Formula  Symmetry  System  Functional  Remark  Result  experiment
FeTa2S6  C2/m  neutral Ta vacancy, 27-atom cell  r2SCAN+rVV10  -  DOS within ~0.4 eV of E<sub>F</sub> 0.195 states/eV per atom; spin polarization near the Fermi level -25.18 %; total magnetization of the cell 7.004 Bohr magnetons; largest on-site spin moment 2.454 Bohr magnetons  -
Pt<sub>2</sub>Pd<sub>2</sub>SiGe  Imma  -  hybrid DFT (HSE06)  -  formation enthalpy -0.7 eV/atom  -
(11-20)-oriented Cu<sub>2</sub>CaAs<sub>2</sub> surface  P-3m1  4.0 Å thick film  DFT (PBEsol)  -  DOS within ~0.2 eV of E<sub>F</sub> 0.625 states/eV per atom  -
(001)-oriented Al<sub>4</sub>MoTi surface  Imma  12.1 Å thick film  MACE-MPA-0 (machine-learned potential)  -  surface energy 1.6 J/m^2  -
Cd2Zn6S5Te3  P3m1  Cu substituting for Zn (site 5 of 6), 1 in 18  B3LYP  doubtful  calculated largest energy gap near the Fermi level 0.281 eV; calculated HOMO-LUMO gap 0.000 eV; total magnetization of the cell 0.000 Bohr magnetons; largest on-site spin moment 0.033 Bohr magnetons  -
YCuIn  P-62m  (10-10) surface, 12.9 Å film  HISS  -  vacuum work function 3.4 eV  -
(010)-oriented Cu<sub>2</sub>TlKCl<sub>4</sub> surface  I222  11.0 Å thick film  DFT (PBEsol)  -  surface energy 0.2 J/m^2  -
famatinite-type Cu<sub>3</sub>AsSe<sub>4</sub>  -  N<sub>Se</sub> defect, on 1 of 16 sublattice sites  DFT (PBEsol)  -  DOS within ~0.4 eV of E<sub>F</sub> 0.413 states/eV per atom  -
D019 Ir<sub>3</sub>W  P6<sub>3</sub>/mmc  Y<sub>W</sub> defect, on 1 of 6 sublattice sites  DFT (PBEsol)  -  DOS within ~0.4 eV of E<sub>F</sub> 0.472 states/eV per atom  -
AlGaIn2NP3  Cm, #8  -  GFN1-xTB (tight binding)  doubtful: it includes the strain energy of another functional's geometry  mixing energy relative to Ga<sub>3</sub>AlNP<sub>3</sub> and In<sub>3</sub>AlNP<sub>3</sub> in the R3m structure -106.2 meV per atom  -
Pb<sub>8</sub>Se<sub>3</sub>Te<sub>5</sub>  P-4m2  V<sub>Te</sub> (q = 0) defect (site 4 of 4), 32-atom supercell, referenced to the pure elements  hybrid DFT (HSE06)  doubtful: it includes the strain energy of another functional's geometry  formation enthalpy 2.2 eV  -
AlZn<sub>5</sub>Sr<sub>6</sub>  Cmmm  -  PET-OMAD-S (machine-learned potential)  -  lowest zone-center optical phonon frequency (negative if imaginary) 50.25 cm⁻¹  -
CrRu3Al2  Cmmm  -  rev-vdW-DF2  doubtful: it includes the strain energy of another functional's geometry  formation enthalpy -0.4 eV/atom  -
(100)-oriented HgCd<sub>2</sub>S<sub>2</sub>Se surface  Cmc2<sub>1</sub>  6.3 Å thick film  SevenNet-l3i5 (machine-learned potential)  -  surface energy 0.3 J/m^2  -
(110)-oriented RuWNbTa surface  F-43m  9.0 Å thick film  DFT (PBEsol)  -  surface energy 3.0 J/m^2  -
full-Heusler GaMnCo<sub>2</sub>  -  -  MGGAC  -  DOS within ~0.4 eV of E<sub>F</sub> 0.849 states/eV per atom; spin polarization near the Fermi level -7.77 %; largest on-site spin moment 3.198 Bohr magnetons  ordered moment = 3 μB (L21, for Mn)
(11-20)-oriented Ga<sub>2</sub>Cu<sub>2</sub>ScMg surface  P-3m1  4.2 Å thick film  vdW-DF3-opt1  -  DOS within ~0.2 eV of E<sub>F</sub> 0.670 states/eV per atom  -
SnMgP  -  thin (100)-oriented layer, with a thickness of about 9 Å, orientation given in the ordered crystal's own axes  DFT (PBEsol)  -  vacuum work function 3.6 eV  -
AuCuO<sub>2</sub>  P6<sub>3</sub>/mmc  -  DFT (r2SCAN)  -  lattice constant a 2.985 angstrom; unit-cell parameter c 12.14 angstrom  -
AuCo<sub>4</sub>Zr  F-43m  V<sub>Zr</sub> (q = 0) defect, 24-atom supercell, referenced to the pure elements  r2SCAN+rVV10  -  formation enthalpy 3.9 eV  -
CuSrNaF<sub>6</sub>  P312  Sr<sub>i</sub> (q = 0) defect, supercell size: 27 atoms  DD-r2SCANH  doubtful  calculated largest energy gap near the Fermi level 6.145 eV  -
K2NiF4-type ZrBa<sub>2</sub>O<sub>4</sub>  -  Ge<sub>O</sub> defect (next to 1 Zr), on 1 of 20 sublattice sites  r2SCAN+rVV10  -  substitutional energy 8.4 eV  -
Pb<sub>3</sub>SeTe<sub>2</sub>  Immm  -  hybrid DFT (HSE06)  -  calculated largest energy gap near the Fermi level 0.945 eV; calculated HOMO-LUMO gap 0.945 eV  -
BiInTi<sub>4</sub>N<sub>2</sub>  P-6m2  Bi<sub>Ti</sub> (q = 0) defect (site 2 of 2), supercell size: 32 atoms  HISS  -  DOS within ~0.4 eV of E<sub>F</sub> 0.457 states/eV per atom  -
BiNbO4  P-1  -  r2SCAN+rVV10  -  formation enthalpy -2.3 eV/atom  -
HgCd<sub>2</sub>Te<sub>3</sub>  P3m1  -  DFT (LDA)  -  calculated HOMO-LUMO gap 0.000 eV  -
In<sub>5</sub>Sb<sub>3</sub>S<sub>3</sub>  Pmm2  -  WC  doubtful: it includes the strain energy of another functional's geometry  formation enthalpy -0.2 eV/atom  -
Mg8La  -  (110) film, about 14 Å thick ({100} on the underlying cubic axes), with Ca for the outermost Mg  HSE03+SOC  -  DOS within ~0.2 eV of E<sub>F</sub> 0.713 states/eV per atom  -
(11-20)-oriented AlGa<sub>3</sub>P<sub>2</sub>Sb<sub>2</sub> surface  R3m  10.2 Å thick film  BEEF-vdW  -  ionization potential (IP) 5.1 eV  -
Sn<sub>2</sub>HfS<sub>3</sub>Se<sub>3</sub>  -  Sn<sub>Se</sub> (q = 0) defect (next to 2 Hf and 1 Sn) in a sheet, supercell size: 27 atoms  DFT (r2SCAN)  doubtful  ionization potential (IP) 5.5 eV  -
Hf3TiAu4  Fmm2  -  MACE-MPA-0 (machine-learned potential)  -  cell volume per atom 19 Å3/atom  -
AlNiRhY<sub>2</sub>  Imm2  -  DFT (r2SCAN)  -  formation enthalpy -0.7 eV/atom  -